{"compound": "elementary step CH₃CH* + O* → CH₂CH* + OH* on Ir(100)", "method": "RPBE//rev-vdW-DF2", "activation barrier with respect to the separately adsorbed reactants [eV]": 0.94}
{"compound": "antipolar orthorhombic (Pbca) Hf0.5Zr0.5O2 with Sc on 3.12% of the cation sites and F on 1.56% of the anion sites", "system": "stress-free, one quasi-random Zr16Hf15ScO63F cell", "method": "r²SCAN+rVV10", "average volume per cation [Å3]": 33.27}